Simulation summary

Compound, Symmetry, Case, Functional, Remark, Result
low-cristobalite SiO2 (101) facet terminated by single silanols at 4.9/nm², -, "C atom (in C2H3Cl2HfO2; bonded to 2 O and C) of the adsorbed product of the step O-HfCl3* + AcOH → O-HfCl2(OAc)* + HCl (earlier: HfCl4 binds at O-H and loses Cl as HCl), adsorbed at an areal density of 0.61/nm²", r2SCAN+rVV10, the product may have lower forms, "smallest bond length d(C–O) 1.26 Å; longest C–O bond length 1.30 Å; d(C–C) 1.48 Å; height along the surface normal, measured from the adsorbate-free slab's topmost heavy atom 2.0 Å"
NbSi2, P6222, neutral Si vacancy, PBEsol on r2SCAN geometries, not checked against measurements, E_form vs. elemental bulk Si 2.77 eV
HF2⁻-mediated Sn–O bond scission in the SnO2 model cluster Sn(OH)F2-OSn(OH)3 in water, -, "3 extra explicit H2O, [etchant] = 1 M, incoming ligand coordinates to the metal first", PBE0-D3(BJ)/SMD//B3LYP-D4, "this method missed its lab check; the metal has fewer neighbors than in many solids, so may react far more easily than its film; the metal may hold too few waters; ωB97M-V's barriers on metals are below measured ones; forms with a further bridge, which can be much lower, were left out", Gibbs free energy barrier at 25 °C (largest rise from the reactants or any preceding minimum) 85.8 kJ/mol; log10 of the pseudo-first-order Eyring rate constant per bond in s⁻¹ at 25 °C and 1 mol/L etchant -2.2
amorphous phase of In-Ga-Zn-O with 10:1:1 cation stoichiometry, -, "In atom (bonded to 5 O; 3.48 Å from the defect) at an O vacancy holding one H (charge -1; as H on metal; the missing O was bonded to 3 In and 1 Zn; nearest metals In at 2.1 Å, In at 2.1 Å, Zn at 2.2 Å, In at 2.6 Å and Zn at 3.7 Å)", HSE06 on r2SCAN geometries, "such values missed their lab check, which had only other elements; a learned potential made the glass; it may ionize in a larger cell; metals trap two of the electrons, and in HSE06 such forms are almost never as stable as charge +1", ¹¹⁵In NMR quadrupolar coupling parameter C_Q -176 MHz
BiSbTe3, "P2/m, no. 10", "substitutional carbon impurity at the bismuth site, alloy with ordered site occupancies", r2SCAN+rVV10, -, QTAIM charge of the C atom with the defect in the +1 charge state -0.99 e; QTAIM charge of the C atom with the defect in the 0 charge state -1.01 e; QTAIM charge of the C atom with the defect in the -1 charge state -0.78 e
α-Al2O3, -, "magnesium-carbon pair (Mg_Al–C_Al), charge +3, spin 3/2, about C1 symmetry, nucleus: C with 3 O at 1.28 to 1.31 Å, part of the defect, 2.8 Å from the atom with the most spin", DFT-HSE06, the ground state is unsure, ¹³C isotropic hyperfine parameter a_iso -0.13 MHz; ¹³C anisotropic hyperfine parameter b (A∥ = a + 2b) 0.53 MHz; net unpaired spin inside the atomic Voronoi polyhedron 0.004 electrons; net p-electron spin within the atom's projector augmented-wave sphere 0.002 electrons
surface reaction RhF_ad → Rh_ad + F_ad on Zn/Rh(111) (Zn precoverage 11.9 atoms nm⁻²), -, slab cell with a surface area of 1.01 nm², r2SCAN+rVV10//rev-vdW-DF2, "this method puts whole depositions too far uphill; the surface itself rearranges; the layer rearranges into a higher form than its reference, and a lower one may exist; the slab's lower magnetic state isn't used", ΔE_rxn (species adsorbed separately) 0.07 eV
MgO, "Fm-3m, no. 225", "substitutional rhodium impurity at the magnesium site, most favourable atomic arrangement for each defect charge", DFT-r2SCAN, the supercell may bias an open shell's anisotropy; not checked against measurements, "elastic dipole P at charge -1, Fermi level at the valence band maximum, with P_ij = P δ_ij (positive for expansion of the host) 9.4 eV"
amorphous phase of In-Ga-Zn-O with 2:1:3 cation stoichiometry, -, "In atom (bonded to 5 O; to 6 O without the defect; 2.54 Å from the defect) at an O vacancy (charge +2; the missing O was bonded to 1 In and 3 Zn; nearest metals Zn at 1.9 Å, Zn at 2.1 Å, In at 2.5 Å, Zn at 2.6 Å and Zn at 3.1 Å)", HSE06 on r2SCAN geometries, "such values missed their lab check, which had only other elements; a learned potential made the glass", ¹¹⁵In NMR quadrupolar coupling parameter C_Q -94 MHz
"4H-SiC(0001), with one H on each top Si atom", -, "etch step (*C)3Si• + HF(g) → (*C)3SiF + H(g) (the dangling bond taking F from HF), 0.98 nm² cell", r2SCAN+rVV10, on the hexagonally stacked one of this polytype's two terraces, "HOMO level of the slab before the etch step (E_vac = 0) -5.37 eV; slab conduction band minimum (CBM) including surface states, relative to vacuum, before reaction -3.63 eV; outward dipole moment of the cell at the TS relative to the unreacted surface -0.08 e Å"
near-surface diffusion of N deeper into Al/Ni-terminated NiAl(110), -, "5.7 nitrogen adatoms per square nanometer (4 per cell), all left on the surface but the most weakly bound, which moves from its best buried site no deeper than 2.15 Å to its best site 2.15 to 4.3 Å deep", r2SCAN+rVV10 on rescaled rev-vdW-DF2 geometries, not checked against measurements, overall ΔE‡ (no ZPE correction) 0.08 eV
reaction cyclo[C(CH3)(Si)CHCHCHCH]* → (MeCp)* + Si* on Si-terminated ZrSi2(021) (axes c < a < b), -, -, harmonic transition-state theory on r2SCAN+rVV10//rev-vdW-DF2, the same calculation in rev-vdW-DF2 missed its lab check on barriers, "200 °C forward rate constant, log10(k/s⁻¹) 9.3; 300 °C forward rate constant, log10(k/s⁻¹) 9.8; 400 °C forward rate constant, log10(k/s⁻¹) 10.2; log10 of the reverse rate coefficient in s⁻¹ per surface site at 300 °C, for unit coverages of the reacting species 6.9"
non-crystalline In-Ga oxide of metal composition In:Ga = 1:5, -, "Ga atom (bonded to 4 O; 3.82 Å from the defect) at an O vacancy (charge 0; the missing O was bonded to 3 Ga; nearest metals Ga at 1.5 Å, Ga at 1.5 Å, Ga at 3.4 Å, Ga at 3.7 Å and Ga at 3.7 Å)", DFT-r2SCAN, not checked against measurements; a learned potential made the glass; includes a lasting rearrangement of the glass; with the core hole its sign may differ, initial-state ΔBE(Ga 1s) vs. the Ga mean in the defect-free film 0.30 eV; initial-state Ga 1s core-level binding energy shift relative to the same atom in the defect-free structure 0.05 eV
a Ge dangling bond (backed by two Si and one Ge) near the interface of SiO2 on relaxed Si0.5Ge0.5(001), -, "1.4 Å into the Si0.5Ge0.5 from interface 1, total charge 0, reaction: Ge• + HF → Ge-F + H", RPBE, "one path at one site in one model; the released atom ends up bonded, not free; not checked against measurements", "initial-state energy relative to the isolated neutral dangling bond and gas-phase HF 0.33 eV; transition-state energy, E_TS, with the bare neutral dangling bond and HF in the gas phase as the energy zero 1.86 eV; formation energy of the final state from the neutral dangling bond and gas-phase HF 0.93 eV"
an N vacancy with added O near the interface of Al2O3 on GaN(0001), -, "0.9 Å into the GaN from interface 2, the N face, (000-1), of GaN against Al2O3", DFT-HSE06, one site in one model; shallow levels aren't counted, thermodynamically stable charge state for all Fermi levels in the GaN gap 1 e
bare RuAl(110) surface, -, "ordered monolayer of the carboxylic acid C19H38O2 (R-COOH → RCOO* + ½ H2, R = octadecyl), surface density 3.19 molecules per nm², 2 in each cell", r2SCAN+rVV10 on rev-vdW-DF2 geometries, this kind of calculation missed its lab check; r2SCAN+rVV10's magnetism here may be an artefact; such changes were mostly too negative, WF shift vs. uncoated substrate -1.09 eV
bare monoclinic HfO2(-111), -, "one impact of a neutral 5 eV Cl atom, incident along the normal, on a line that passes 0.80 Å from O 1.2 Å below the top and 1.59 Å from Hf 1.2 Å below the top, slab at 0 K", r2SCAN molecular dynamics, "the total energy wasn't well conserved; one trajectory, not a mean", end-of-run kinetic energy of the non-escaping atoms at t = 440 fs 2.12 eV; potential energy change at the end of the simulation (440 fs) 1.20 eV; energy lost to the surrounding solid (modeled as damping) by the end of the simulation at 440 fs 1.77 eV
Pca2₁ Hf0.5Zr0.5O2 with 6.25% Sc on cation sites and 3.12% H on anion sites, -, "stress-free, one Hf15Zr15Sc2O62H2 SQS, homogeneous ferroelectric reversal along the tetragonal-mediated path", DFT-PBEsol, the same calculation in r2SCAN+rVV10 missed its lab check; real films switch at far lower fields, "E_c (intrinsic, max. path slope, forward) 13.0 MV/cm; E_c,int from the path's maximum slope, backward direction 12.2 MV/cm"
C vacancy near the SiO2/4H-SiC interface on the polar faces (model 3), -, "SiO2 on C-face 4H-SiC(000-1), interface 2, 3.2 Å deep in the 4H-SiC, site with 4 Si neighbours", DFT-HSE06, one site in one model; a metastable level; the carrier is trapped on other atoms nearby; involves a charge that breaks a bond of the interface's own; this method missed its lab check, vertical transition level for charge -1 to -2 above the VBM of 4H-SiC 3.00 eV; lattice relaxation energy following the vertical -1 → -2 transition 0.50 eV; vertical transition level for charge -2 to -1 above the VBM of 4H-SiC 2.03 eV; lattice relaxation energy following the vertical -2 → -1 transition 0.47 eV; mass-weighted distortion ΔQ (-1/-2) 1.2 amu^½ Å
Ti2N, "P4_2/mnm, no. 136", "interstitial chlorine diffusion, kick-out ground state Cl_N, highest-energy saddle point along [001], nearest neighbours of Cl: 8 Ti, 4 N", DFT-r2SCAN, -, vibrational quantum of Cl for the lower of two modes orthogonal to the reaction coordinate (rigid host) 52 meV; higher vibrational energy ħω of Cl perpendicular to the migration path (host atoms fixed) 52 meV
the transition state of the gas-phase ligand exchange RhCl3 + GeH4 → RhHCl2 + GeH3Cl, -, "singlet path, step 2 of 2", ωB97X-D3(BJ), -, imaginary-mode wavenumber (magnitude) 98 cm⁻¹; internuclear distance R(Rh–Ge) of the additional bond between the two reactant fragments 2.66 Å; Rh-Ge MBO (additional reactant–reactant bond) 0.37; sum of Hirshfeld charges on the atoms of the first reactant -0.19 e
"AlN(10-10), with one OH on each top Al and one H on each top N", -, "band of the O-H stretch of OH bonded to Al (one mode per cell) at the reacting site after the step O-H* + HfCl4 → O-HfCl3* + HCl, 0.9 nm² cell", r2SCAN+rVV10, not checked against measurements; the product may have lower forms, "infrared intensity I_⊥ (per cell, field perpendicular to the surface plane) 34 km/mol"
wurtzite Al0.67Sc0.33N(0001) capacitor with short-circuited Pt(111) electrodes, -, "8 cation planes thick, ordered alloy with zigzag chains of the rarer cation, fcc Pt strained to fit the film, abrupt single-domain model, polarized from bottom to top, with one added N atom in the layer of cation plane 7 from the bottom, one per 55 Å², neutral cell, planes counted from the interface that the polarization points away from", r2SCAN+rVV10, not checked against measurements, LDOS at E_F (cation plane 7) 0.048 per eV per cation; LDOS at E_F (cation plane 8) 0.042 per eV per cation
Hf2Si2O5N2 (amorphous), -, "reaction Hf-O + HCl → Hf-Cl + H-O of one molecule with one Hf-O bond, cleavage of one 2.04 Å bond selected for a low-lying TS, attacked Hf coordinated to 2 N and 3 O, departing O to 3 Hf at 100° and 143° relative to the cleaved bond", r2SCAN+rVV10, a learned potential made the glass; the molecule splits at another bond first; the attacked bond doesn't fully break, ΔZPE of reaction (vs. free molecule + bare glass) 0.15 eV